{"compound": "carbon", "space_group": "Fd-3m", "system": "Be_C-Sn_C, charge -1, spin 1/2, about C3v symmetry, nucleus: C with 3 C at 1.52 Å, 1 Be at 1.62 Å and 1 Sn at 2.46 Å, 1.62 Å from the atom with the most spin, mean of 3 alike", "method": "PBEsol on HSE06 geometries", "¹³C Fermi contact term a [MHz]": -0.19, "axial component b of the carbon-13 hyperfine tensor (A∥ = a + 2b) [MHz]": 6.37, "Voronoi atomic spin population ρ [electrons]": 0.056}
{"compound": "reaction of Nb(NH2)Cl4 with NH3 to form Nb(NH2)2Cl3 and HCl in the gas phase", "method": "transition-state theory with Eckart tunneling on ωB97M-V//ωB97X-D3(BJ)", "remark": "this method missed its lab check on rates; a lower saddle may exist", "log10 of the high-pressure-limit rate constant (cm³ molecule⁻¹ s⁻¹) at 100 °C": -20.3, "log10 of the high-pressure-limit rate constant (cm³ molecule⁻¹ s⁻¹) at 200 °C": -18.8, "log10 of the high-pressure-limit rate constant (cm³ molecule⁻¹ s⁻¹) at 300 °C": -17.8, "log10 of the high-pressure-limit rate constant (cm³ molecule⁻¹ s⁻¹) at 400 °C": -17.1}
{"compound": "reaction Cu(iPr-amd)* → Cu* + iPr-amd* on Al/Cu-terminated θ-CuAl2(101)", "system": "iPr-amd: N,N'-diisopropylacetamidinate", "method": "optB88-vdW//rev-vdW-DF2", "remark": "the same calculation in rev-vdW-DF2 missed its lab check; the saddle has no imaginary mode on a rigid slab", "energy barrier for the surface reaction from the adsorbed initial state [eV]": 0.42, "energy of the activated complex relative to the reactant in the gas phase [eV]": -4.11}
{"compound": "a-In–Ga–Zn–O with cation ratio In:Ga:Zn = 3:1:2", "system": "In atom (bonded to 5 O and 1 H; to 6 O without the defect; 2.00 Å from the defect) at an O vacancy with one H 4.4 Å away (charge -1; as H on metal; the missing O was bonded to 3 In; the metals nearest to the vacant site are In at 1.5 Å, In at 2.2 Å, Ga at 2.5 Å, In at 2.7 Å and In at 3.5 Å)", "method": "r²SCAN", "remark": "such values missed their lab check, which had only other elements; a learned potential made the glass; it may ionize in a larger cell; metals trap two of the electrons, and in HSE06 such forms are almost never as stable as charge +1; includes a lasting rearrangement of the glass", "¹¹⁵In quadrupole coupling C_Q (eQV_zz/h) [MHz]": 143, "asymmetry parameter of the nuclear quadrupole interaction": 0.79}
{"compound": "an extra La atom in amorphous HfO2", "system": "charge +3, Fermi level at mid-gap, mean over cells' lowest sites", "method": "r²SCAN+rVV10 on r²SCAN geometries", "remark": "not checked against measurements; a learned potential made the glass", "formation energy in the La-rich limit (bulk La reference) [eV]": -4.76, "solution energy relative to an isolated La atom [eV]": -8.97}
{"compound": "adsorbed SiH2Cl on the Si-terminated tetragonal-phase WSi2(112) slab with a preadsorbed N(CH3)2 coverage of 4.0 nm⁻²", "system": "A = 1.24 nm²", "method": "rev-vdW-DF2", "shortest bond from adsorbate Si to surface Si [angstrom]": 2.36, "r(Si–H) within the adsorbate [angstrom]": 1.49, "r(Si–Cl) within the adsorbate [angstrom]": 2.12}
{"compound": "gas-phase dissociative electron attachment e⁻ + GaMe2(iPr-amd) → GaMe(iPr-amd)⁻ + CH3", "system": "iPr-amd: N,N'-diisopropylacetamidinato", "method": "PBE0-D3(BJ)//ωB97X-D3(BJ)", "remark": "not checked against measurements", "thermodynamic energy threshold E_thr at 0 K [eV]": 2.47}
{"compound": "aluminum nitride", "system": "B_Al-Si_Al, charge +1, C1 symmetry, atom: the defect's Si, with 4 N as neighbours", "method": "r²SCAN", "on-site force constant along the stiffest axis (all other atoms fixed) [eV/Å²]": 36.8, "intermediate principal value of the onsite force-constant tensor Φ_ii (all other atoms clamped) [eV/Å²]": 29.9, "minimum principal value of the onsite force-constant tensor Φ_ii (all other atoms clamped) [eV/Å²]": 28.9}
{"compound": "baddeleyite-type hafnium oxide", "system": "Ba_Hf-F_O, oxygen site having 3 hafnium neighbours, mean distance 2.08 Å, excess of spin-up over spin-down worth 1 μB at charge 0 and 0 μB at charge -1", "method": "r²SCAN + one-dimensional multiphonon theory with HSE06 coupling", "remark": "one charge is never the lowest (negative U); the host also self-traps holes; from an extrapolated curve; near or past the s-wave limit, so it only shows fast capture; such values missed their lab check badly, and real capture can be far faster", "hole capture cross-section σ_p at 300 K via direct multiphonon emission, defect charge q = -1 before capture [cm²]": 4.9e-14}
{"compound": "amorphous oxide of In and Ga in the atomic ratio 2:1", "system": "O atom (neighbours Ga at 1.90 Å (which has 5 O), In at 2.03 Å (4 O), In at 2.04 Å (5 O)), quenched structure 1, no defects, broadening of 1 eV, energy axis shifted so the ZnO peak matches experiment", "method": "r²SCAN with half a core hole", "remark": "not checked against measurements; a learned potential made the glass", "X-ray absorption cross-section σ at O K-edge peak 1 of 4 [Mb]": 0.99, "cross section at the 2nd of 4 maxima in the O K-edge NEXAFS [Mb]": 0.98, "O K-edge NEXAFS cross section at the 3rd of 4 maxima [Mb]": 0.58, "oxygen K-edge X-ray absorption cross section at peak 4 of 4 [Mb]": 0.58}
{"compound": "initially bare Ag(111), after adsorbing 4.6 F per nm²", "system": "0.86 nm² cell", "method": "r²SCAN+rVV10", "average Bader partial charge on added F in an fcc hollow with 3-fold Ag coordination [e]": -0.70, "⟨d(F–Ag)⟩ for added F with 3-fold Ag coordination in an fcc hollow [angstrom]": 2.280}
{"compound": "bixbyite indium oxide", "space_group": "Ia-3", "system": "Tc_In center, Q = +2, S = 1, In site, CN 6, avg. d(In–O) = 2.19 Å, ~C2", "method": "DD-PBE0 on HSE06 geometries", "net unpaired spin on all indium atoms combined [electrons]": 0.05, "net unpaired spin on all oxygen atoms combined [electrons]": 0.39, "net unpaired spin on all technetium atoms combined [electrons]": 1.56}